{"compound": "Na3OCl", "space_group": "Pm-3m", "method": "LDA", "remark": "without LO-TO splitting", "highest zone-center phonon [cm⁻¹]": 446}